formula  case  functional  remark  result
Pd_5 on clean TaC(100)  adsorbed without reacting with the surface  DFT (PBEsol)  the same calculation in r2SCAN+rVV10 missed its lab check  energy of the heaped or upright form less the flat-lying form -0.02 eV
reaction PH2(NiPr2)⁺(g) → PH2⁺(g) + NiPr2(g)  -  ωB97M-V//ωB97X-D3(BJ)  not checked against measurements; the ion is at best metastable  dissociation energy at 0 K 4.99 eV
amorphous mixed oxide of indium, gallium and zinc in the atomic proportions 2:1:2  O atom (bonded to 2 In, 1 Ga and 1 Zn; 2.49 Å from the defect) at an O vacancy with one H 3.5 Å away (charge -1; as H on metal; the missing O was bonded to 1 In, 1 Ga and 1 Zn; the metals nearest to the vacant site are Zn at 1.7 Å, In at 1.9 Å, In at 2.4 Å, Zn at 3.3 Å and In at 3.4 Å)  r2SCAN meta-GGA  such values missed their lab check; a learned potential made the glass; it may ionize in a larger cell; metals trap two of the electrons, and in HSE06 such forms are almost never as stable as charge +1  quadrupole coupling C_Q of ¹⁷O 4.22 MHz; field-gradient asymmetry η 0.29
single B atom on free-standing monolayer 1H-WSe2 with two Se vacancies, one per face, as close together as possible  -  RPBE-D3(0) on r²SCAN+rVV10 geometries  r2SCAN+rVV10 missed the one such barrier measured; bonds of the sheet break open; partly strain, at r2SCAN+rVV10's lattice constant  energy relative to the free atom (at the transition state for passing through) -4.80 eV; energy relative to an adatom on the pristine sheet (at the transition state for passing through) -2.71 eV
Ge monolayer on Si(001)-(2×1), bare except at the reaction site  reaction GeH3* → GeH2* + H* (decomposition of an adsorbed fragment; the group's H moves to a surface Ge atom that is three or more bonds from its site, and its Ge atom bonds to a surface Ge atom that is two bonds from its site) at the two atoms of one dimer (Ge-GeH3 and Ge-H), cell cross-section 2.36 nm² parallel to the surface  HSE06-D3(BJ)//r²SCAN+rVV10  r2SCAN+rVV10 missed its lab check on barriers; a state with two lone dangling bonds may have a lower, spin-polarized form  activation barrier 0.95 eV; reverse barrier 0.92 eV
hydrogen-passivated Ge(100)-2×1 surface with one hydrogen atom on each dimer atom  etch step (*Ge)2Ge(OH)2 + H2O(g) → (*Ge)Ge(OH)3 + *GeH (H2O breaking the Ge-Ge back bond; once the site has reacted with 1 H2O), computational cell spanning 1.28 nm² in the surface plane  transition-state theory on r²SCAN+rVV10  this method missed its lab check on barriers  log10 of the rate of crossing the barrier in s⁻¹ (from the gas at 1 Torr, per free site, 25 °C) -13.9; log10 of the rate of crossing the barrier in s⁻¹ (from the gas at 1 Torr, per free site, 250 °C) -6.8; log10 of the rate of crossing the barrier in s⁻¹ (from the gas at 1 Torr, per free site, 600 °C) -2.8; log10 of the rate constant of crossing the barrier in s⁻¹ (from the adsorbed state, 25 °C) -11.0; log10 of the rate constant of crossing the barrier in s⁻¹ (from the adsorbed state, 250 °C) -0.6; log10 of the rate constant of crossing the barrier in s⁻¹ (from the adsorbed state, 600 °C) 4.9
(001) silicon with Hf0.5Zr0.5O2 over an interlayer of SiO2  Si atom (bonded to 4 O at 1.60 to 1.68 Å; 3.9 Å from the defect's centre; 2.6 Å into the amorphous SiO2 from the SiO2/Hf0.5Zr0.5O2 interface nearest the channel's lower face) at interstitial H (charge +1; 2.8 Å into the amorphous SiO2 from the SiO2/Hf0.5Zr0.5O2 interface nearest the channel's lower face) in a stack  PBEsol ΔSCF on HSE06 geometries  atoms' shifts narrowly missed their lab check; one small model of the interface; a final state kept from drawing electrons into an empty level; the frozen core made Si's shifts 12% too large in test molecules; includes this model's interface dipole  core-level Si 2p binding-energy shift (relative to the mean line inside the Si without the defect) 4.47 eV; initial-state part of the Si 2p shift (relative to the mean line inside the Si without the defect) 2.49 eV; final-state (screening) part of the Si 2p shift (relative to the mean line inside the Si without the defect) 1.98 eV
hydroxylated (-111) face of monoclinic-phase ZrO2 bearing 4.5 bridging OH groups per square nanometer  C atom (bonded to 3 H and C) of intact adsorbed Si(nPr)Cl3, areal coverage of 0.75 per square nanometer  r²SCAN+rVV10  partly dissociated, with a bond stretched by over 18%; at best metastable, as a reacted form is lower; a bond of the surface opens  bond length C-H 1.09 Å; bond length C-C 1.52 Å; height above the adsorbate-free surface's top heavy atom 5.2 Å
w-aluminum nitride  Co interstitial, defects with charge +1 and 2 unpaired electrons, no phonon scattering by free carriers, mean over crystal directions  HSE06 (partly with r²SCAN force constants) + T-matrix and Boltzmann transport  the same calculation in r2SCAN missed its lab check on dopants that give free carriers; the defect's scattering is probably a little low; leaves out scattering by the defect's spin or reorientation  lattice thermal conductivity at 300 K (1e17 defects/cm³) 339 W/(m K); lattice thermal conductivity at 300 K (1e18 defects/cm³) 333 W/(m K); lattice thermal conductivity at 300 K (1e19 defects/cm³) 287 W/(m K); lattice thermal conductivity at 300 K (1e20 defects/cm³) 156 W/(m K); lattice thermal conductivity at 300 K (1e21 defects/cm³) 53.4 W/(m K)
unsupported (010) nanosheet comprising 6 cationic layers of orthorhombic Pca21-ZrO2  polar axis ∥ c, uncapped, 2×1 cell, Zr-site Al doping in the first subsurface cation plane, 2 Al and 1 O vacancy per 54 Å²  r²SCAN+rVV10  this method missed its lab check; the doped film is only metastable with the dopants in the middle; includes a rearrangement of a face with the dopants in the middle  segregation energy from the film's middle (negative if favorable) -0.131 eV per Al
amorphous SiO2 with a surface concentration of 1.4 free –OH sites/nm²  etch step (*O)SiF3 + HF(g) → *OH + SiF4(g) (HF breaking the last Si-O back bond, with a neighbouring group of the surface as the proton's relay; once the site has reacted with 2 HF), initial coordination shell of the reacting Si: 3 F at 1.56, 1.57 and 1.58 Å plus 1 O at 1.59 Å, scissile bond 1.59 Å, supercell area 1.45 nm²  r²SCAN+rVV10  one patch of a glass that a learned potential made; one site of one small amorphous model; the surface is metastable, as it has a lower form  highest occupied level of the slab (before the step, relative to vacuum) -7.97 eV; lowest unoccupied level of the slab (before the step, relative to vacuum) -2.32 eV; highest occupied level of the slab (after the step, with any gaseous product gone, relative to vacuum) -7.47 eV; lowest unoccupied level of the slab (after the step, with any gaseous product gone, relative to vacuum) -1.81 eV
2H-MoS2 (P63/mmc) with Re on 4.17% of the Mo sites (7.7×10²⁰ cm⁻³)  bulk layered crystal, periodic array of neutral dopants, at the undoped r2SCAN+rVV10 lattice, no spin-orbit coupling  TASK on r²SCAN+rVV10 geometries  not checked against measurements  shift of the valence band edge on doping (aligned at the host's cores) -0.037 eV; spectral weight kept by the valence band edge 99 %; share of the valence band edge on Re 2.4 %; shift of the conduction band edge on doping (aligned at the host's cores) -0.048 eV; spectral weight kept by the conduction band edge 96 %; share of the conduction band edge on Re 8.0 %